- orthorhombic FeCoPt2 in Pmmm, (110) slab, thickness t = 4.4 Å: EAM (force field) (remark: doubtful: this method may have relaxed the cell to another structure than the given one) surface energy 2.44 J/m2
- Na3LiH4 in Pm-3m: r²SCAN mean electron mass 0.62 m_e
- orthorhombic Ta3As2P in Imm2, (010) slab, thickness t = 15.2 Å: MACE-MPA-0 (machine-learned potential) surface energy 2.29 J/m2
- tetragonal WTeMo2O12 in P4: r²SCAN (remark: doubtful: it includes the strain energy of another functional's geometry) energy of formation -1.84 eV/atom
- 2H-niobium disulfide, 2D slab, 3 layers thick: PBE+D3(BJ) mean distance to the nearest neighbour 2.467 Å, height between the outermost atoms 15.12 Å, mean spacing of the layers 5.993 Å
- spinel copper cobalt sulfide: GGA-PBE density of states within about 0.4 eV of the Fermi level 0.488 states/eV per atom
- Au2Pb in Fd-3m, neutral Pb vacancy, 24-atom cell, Pb-rich: GGA-PBE (remark: doubtful: it includes the strain energy of another functional's geometry) defect formation energy 0.61 eV
- orthorhombic HfTiN in Cmmm, neutral titanium-on-hafnium antisite defect, 24 atoms/cell: r²SCAN density of states within about 0.4 eV of the Fermi level 0.452 states/eV per atom